r2SCAN run on ordered In0.5Ga0.5As (No. 115), cell parameters taken from InGaP2 finished: lowest Γ-point phonon frequency excluding acoustic modes (imaginary reported as negative) = 42.49 1/cm
GFN1-xTB (tight binding) run on 2H-tungsten diselenide, +1% biaxial strain parallel to (0001) finished: lowest Γ-point phonon frequency excluding acoustic modes (imaginary reported as negative) = 21.35 1/cm
GFN1-xTB (tight binding) run on CuPt-ordered GaP0.5As0.5 (No. 160) finished: lowest Γ-point phonon frequency excluding acoustic modes (imaginary reported as negative) = 58.98 1/cm
PBEsol run on 3C-silicon carbide, +1% biaxial strain parallel to (001) finished: lowest Γ-point phonon frequency excluding acoustic modes (imaginary reported as negative) = 775.6 1/cm
MACE-MPA-0 (machine-learned potential) run on K2CoTiO4 (Pmm2) finished: lowest Γ-point phonon frequency excluding acoustic modes (imaginary reported as negative) = -393.4 1/cm
PET-OMat-S+D3(BJ) (machine-learned potential) run on indium oxide (No. 160) finished: lowest Γ-point phonon frequency excluding acoustic modes (imaginary reported as negative) = 90.21 1/cm
PBEsol run on Mg2CdZnO4 (No. 156), +2.25% shear, axes [1-100] and [0001] finished: lowest Γ-point phonon frequency excluding acoustic modes (imaginary reported as negative) = 54.78 1/cm
PBE run on ordered Sn0.2Si0.8C (No. 160), external pressure of 9 GPa finished: lowest Γ-point phonon frequency excluding acoustic modes (imaginary reported as negative) = 97.96 1/cm
SevenNet-0 (machine-learned potential) run on InLiO (No. 123) finished: lowest Γ-point phonon frequency excluding acoustic modes (imaginary reported as negative) = 80.32 1/cm
rVV10 run on WMoS2Te2 (P-6m2), -1.6% biaxial strain in the (0001) plane finished: lowest Γ-point phonon frequency excluding acoustic modes (imaginary reported as negative) = 27.29 1/cm
PET-OMat-S (machine-learned potential) run on Ca2MnCoO6 (P4/mmm) finished: lowest Γ-point phonon frequency excluding acoustic modes (imaginary reported as negative) = -190.1 1/cm
PBEsol run on ordered Cd0.5Zn0.5O (No. 160) finished: lowest Γ-point phonon frequency excluding acoustic modes (imaginary reported as negative) = 60.86 1/cm
MACE-MPA-0 (machine-learned potential) run on PdTe2 (Pa-3), at 1 GPa finished: lowest Γ-point phonon frequency excluding acoustic modes (imaginary reported as negative) = 41.66 1/cm
MACE-MPA-0 (machine-learned potential) run on Mo3Al5 (No. 123) finished: lowest Γ-point phonon frequency excluding acoustic modes (imaginary reported as negative) = 65.46 1/cm
PBEsol run on ScB2AlN4 (No. 111) finished: lowest Γ-point phonon frequency excluding acoustic modes (imaginary reported as negative) = 249.8 1/cm, relative permittivity ε_r (electronic contribution, averaged over directions) = 6.478
Stillinger-Weber (force field) run on ordered ZnSe0.2Te0.8 (No. 160) finished: lowest Γ-point phonon frequency excluding acoustic modes (imaginary reported as negative) = 36.16 1/cm